formula, symmetry, system, functional, result
Be₃O₄Sr, P6̄2c, Beᵢ, r2SCAN with HSE06 band edges, "E_ZPL (hole capture, initial charge +1) 3.45 eV; reorganization energy for hole capture by the q = +1 defect 2.11 eV; free-to-bound emission peak (radiative hole capture, initial q = +1) 1.35 eV; spectral width of the emission at T = 300 K (h⁺ capture, initial q = +1) 0.92 eV"
zinc-blende AlAs, -, "nitrogen diffusing interstitially, q = 0, unpaired electrons: 1", DFT-HSE06, Em (3D) 1.81 eV
Na2ThF6, P321, "(10-10) surface, ending in F over Na", DFT-r2SCAN, surface energy per unit area 0.3 J/m^2
C₄Sc₅Ta, C2/m, -, DFT-r2SCAN, volume 15 Å3/atom